First-principles data

When KCaBO3 in P63/mmc is calculated with r²SCAN, the 3p orbital population per K atom (occupied states) is 6.0, the centroid of the occupied K 3p PDOS (E_VBM = 0) is -12.24 eV, the 2p orbital population per B atom (occupied states) is 1.1, the centroid of the occupied B 2p PDOS (E_VBM = 0) is -4.24 eV, the 2p orbital population per O atom (occupied states) is 5.1 and the centroid of the occupied O 2p PDOS (E_VBM = 0) is -2.62 eV.